Calculated properties

formula; system; theory; remark; initial-state Ga 1s binding energy relative to the average for gallium in the defect-free film [eV]; change in the atom's initial-state Ga 1s binding energy on introducing the defect [eV]
a-InGaZnO4 (cooling rate 3 K/ps); "Ga atom (neighbours O at 1.76, 1.79 and 1.81 Å; nearest metal Zn at 3.10 Å; 2.25 Å from the defect) at an O vacancy (charge +2; the missing O was bonded to 1 In and 2 Ga; nearest metals Ga at 2.2 Å, In at 2.5 Å, Ga at 2.7 Å, Ga at 3.2 Å and In at 3.7 Å)"; r²SCAN; "not checked against measurements; a learned potential made the glass; includes a lasting rearrangement of the glass; without the cell's charged background, about 0.2 eV higher per unit of positive charge; with the core hole its sign may differ"; 0.83; 1.06